DFT results

According to DFT-r2SCAN, sodium niobium selenide (Na3NbSe4) (#217) has a harmonic mean of the directional hole effective masses of 0.678 mₑ, an elastic stiffness constant C11 of 40.34 GPa, an elastic stiffness constant C12 of 13.33 GPa and an elastic stiffness constant C44 of -0.90 GPa.

At the DFT-PBE level, SiGe5N8 (#6) (under biaxial strain of +1% in the (001) plane) (remark: doubtful) shows a harmonic mean of the directional hole effective masses of 1.671 mₑ and an E_strain of 2.380 meV per atom.